DFT results

We ran PBE0-D3(BJ)//ωB97X-D3(BJ) on the gas-phase dissociative ionization e⁻ + SnH2(py) → SnH(py)⁺ + H + 2 e⁻ (py: pyridine) (remark: not checked against measurements) and found that its reaction threshold energy from thermochemistry at 0 K is 8.29 eV.
When the gas-phase dissociative ionization e⁻ + SnCl2(CO) → SnCl(CO) + Cl⁺ + 2 e⁻ is calculated with r²SCAN-D4//ωB97X-D3(BJ) (remark: not checked against measurements), the reaction threshold energy from thermochemistry at 0 K is 16.73 eV.
We ran ωB97M-V//ωB97X-D3(BJ) on the gas-phase dissociative ionization e⁻ + SiCl2(OMe2) → SiCl2⁺ + Me2O + 2 e⁻ (remark: not checked against measurements) and found that its reaction threshold energy from thermochemistry at 0 K is 10.29 eV.
We ran CCSD(T)//ωB97X-D3(BJ) on the gas-phase ion-pair formation e⁻ + SnH2(tBu) → SnH(tBu)⁺ + H⁻ + e⁻ (remark: not checked against measurements) and found that its reaction threshold energy from thermochemistry at 0 K is 8.84 eV.